crystal	symmetry	case	functional	remark	result
Al₃NO₃	Pnma	300 K	DFT-r2SCAN	-	frequency below which heat is carried in 100 nm grains (50%) 185 cm-1; frequency below which heat is carried in 100 nm grains (90%) 401 cm-1
CaLaFeTaO6	Pc	at 300 K	r2SCAN+U	-	lattice thermal conductivity 2.9 W/(m K); isotopically pure lattice thermal conductivity 2.9 W/(m K); lattice thermal conductivity in 100 nm grains 2.2 W/(m K); lattice thermal diffusivity 1.1 mm²/s; isochoric heat capacity 2.66 MJ/(m³ K); heat capacity weighted anharmonic linewidth percent of frequency 3.0
CaSn₄Te₅	Immm	300 K	r2SCAN+rVV10	-	frequency below which heat is carried (50%) 52 cm-1; frequency below which heat is carried (90%) 92 cm-1
cerium thioborate	Pna2₁	600 K	DFT-r2SCAN	-	lattice thermal conductivity 0.78 W/(m K); isotopically pure lattice thermal conductivity 0.78 W/(m K); lattice thermal conductivity in 100 nm grains 0.68 W/(m K); lattice thermal diffusivity 0.42 mm²/s; isochoric heat capacity 1.87 MJ/(m³ K); heat capacity weighted anharmonic linewidth percent of frequency 5.9
AgAlIn₄Se₈	P-42m	-	r2SCAN+rVV10	-	rms displacement at 298 K (Ag, c) 0.196 Å; rms displacement at 298 K (Ag, perpendicular to c) 0.190 Å; rms displacement at 298 K (In, c) 0.130 Å; rms displacement at 298 K (In, perpendicular to c) 0.116 Å; rms displacement at 298 K (Al, c) 0.108 Å; rms displacement at 298 K (Al, perpendicular to c) 0.118 Å
neodymium ruthenate	Fd-3m	-	DFT-r2SCAN	-	volume 12.7 Å³ per atom
strontium cyanate	R3c	-	DFT-r2SCAN	-	nearest neighbours (C–O) 1.29 Å; nearest neighbours (C–N) 1.34 Å; nearest neighbours (Sr–O) 2.53 Å
IrSi₃Y	I4mm	conduction electrons	r2SCAN + spin-orbit coupling	The undoped crystal's own electrons and holes change the coefficient by 10 μV/K or more up to 10²¹ per cm³ at 300 K, up to 10²¹ at 600 K and up to 10²¹ at 900 K, and the second set's often at heavier doping and lower temperature too. Those values, of which some even have their sign reversed, hang on the overlap, and on giving electrons and holes the same relaxation time. HSE06 gives these bands no gap	Seebeck coefficient at 900 K (doping 1e+18 per cm³) 4 μV/K; Seebeck coefficient at 900 K (doping 1e+19 per cm³) 4 μV/K; Seebeck coefficient at 900 K (doping 1e+20 per cm³) 4 μV/K; Seebeck coefficient at 900 K (doping 1e+21 per cm³) 3 μV/K